First-principles data

According to ωB97X-D3(BJ), gaseous WH(OOH)Cp2 has an electric dipole moment of 1.90 D.
According to G0W0@ωB97X-D3(BJ)//ωB97X-D3(BJ), gaseous RhH(CO) (name: carbonylhydridorhodium) (remark: not checked against measurements) has an EB of occupied level 7 (numbered from the HOMO, degenerate levels grouped) of 15.6 eV, an EB of occupied level 8 (numbered from the HOMO, degenerate levels grouped) of 18.6 eV and an EB of occupied level 9 (numbered from the HOMO, degenerate levels grouped) of 34.3 eV.
At the HSE06 level, an O vacancy with added 2 F near the interface of SiO2 on Si(001) (model 2) (at a depth of 0.8 Å in the Si from interface 1) (remark: one site in one model; not checked against measurements) shows an Eb relative to 2 free F atoms (positive if bound), at fixed charge q = 0 of 8.73 eV, an Eb(2 F), free-atom reference, positive if bound, EF at EV(Si) of 8.73 eV, an energy released on binding 2 free F atoms, EF at mid-gap of Si of 8.73 eV and a binding energy vs. 2 free F atoms (bound if > 0), Fermi energy at the conduction-band minimum of Si of 8.73 eV.
According to HSE06 ΔSCF on r²SCAN+rVV10 geometries, a C atom (in a molecule with no bond to the surface; bonded to H and 2 C; one of 3 alike) of intact adsorbed pyridine on (101) surface of α-cristobalite SiO2 bearing 2.4 trimethylsiloxy and 2.4 OH groups per square nanometer (adsorption density 0.61 nm⁻²) (remark: not checked against measurements; one of several forms of this termination) has a C 1s core-level shift with respect to C with H and 2 C neighbors in free pyridine, mean over 3 such atoms of -0.34 eV.